IrPdCuGa (F-43m) by HSE12s -> lowest optical phonon frequency at Γ (imaginary shown as negative) 154.7 cm⁻¹
tetragonal ordered Li0.5Na0.5Al0.5Ga0.5S2 (I-4) by PBEsol -> static dielectric constant 7.7
trigonal GaAlNP (P3m1), on the lattice of GaAlNAs by PBEsol (remark: without LO-TO splitting) -> highest Γ-point phonon frequency 657 cm⁻¹
FeB-type titanium monoboride by PBEsol -> incompressibility 219 GPa
chalcopyrite magnesium germanium phosphide, +2.4% uniaxial strain along [001] by r2SCAN -> calculated Eg (direct) 1.911 eV; vs observed: unstrained MgGeP2 (sphalerite, F-43m): band gap 2.0 eV
trigonal K3H2F (P-3m1) by r2SCAN (remark: without LO-TO splitting) -> highest Γ-point phonon frequency 816 cm⁻¹
cubic MgGeF6 (magnesium hexafluorogermanate) (Fm-3m) by evGW@r2SCAN -> calculated Eg (direct) 12.54 eV
Ga4AlN4P (R3m) by r2SCAN -> E_form -0.58 eV/atom
rhombohedral Pb3Bi2Se6 (R-3m) by DD-r2SCANH+SOC -> calculated Eg (direct) 0.336 eV
orthorhombic TaNbVN3 (Amm2) by PBEsol+DMFT -> maximum long-time d-shell magnetic moment in the paramagnetic phase 0.072 Bohr magnetons, largest equal-time local magnetic moment of any d shell 1.673 Bohr magnetons, mass enhancement factor 1.158
tetragonal CdZn2S2Se (I-4m2) by PET-OMAD-S+D3(BJ) (machine-learned potential) -> E_form -0.70 eV/atom
trigonal La2CN2O2 (P-3m1) by r2SCAN (remark: doubtful) -> hole conductivity effective mass (directional harmonic mean) 2.104 m₀
tetragonal KCd2InSe4 (I-42m) by HSE06 (remark: doubtful: it relaxed to a cell whose proportions differ from the given one's by over 8%; without LO-TO splitting) -> highest Γ-point phonon frequency 214 cm⁻¹
HfNi2Si2 (I4/mmm) by PET-OMat-S (machine-learned potential) -> lowest optical phonon frequency at Γ (imaginary shown as negative) 132.1 cm⁻¹
Sc2TaAsO8 (Cmmm) by HSE06 -> E_form -2.73 eV/atom
rhombohedral YInCu2O4 (R-3m), 1 + 1 superlattice by r2SCAN -> density 5.618 g/cc, mean nearest-neighbor separation 1.926 Å, a-axis lattice constant 3.428 Å, lattice parameter c 34.39 Å, mean bond length at the Y site for 6-fold coordination 2.253 Å, mean bond length at the In site for 6-fold coordination 2.220 Å